Simulation summary

Q: What does MACE-MPA-0 (machine-learned potential) give for Cs4 O4 Sn1 (C2/m, no. 12) (remark: doubtful: it relaxed to a cell whose proportions differ from the given one's by over 8%)?
A: The lowest ω_opt(Γ) (< 0 if imaginary) is -126.4 cm-1.